{"compound": "gas-phase silylation Ir(acac)(cod) + Si2H6 → Ir(SiH3)(cod) + SiH3OC(CH3)(CHC(CH3)(O))", "system": "acac: acetylacetonate, cod: 1,5-cyclooctadiene", "method": "ωB97X-D3(BJ)", "reacting Ir-O bond length in reactant 1 [Å]": 2.06, "BO_Mayer(Ir–O) of the reacting bond in reactant 1": 0.87, "q(Ir) (Hirshfeld, reactant 1) [e]": 0.20, "second-reactant Si-Si bond length for the bond that reacts [Å]": 2.33, "bond order (Mayer) of the second reactant's Si-Si bond involved in the reaction": 0.95, "reaction-site Si charge in the second reactant from Hirshfeld population analysis [e]": 0.2}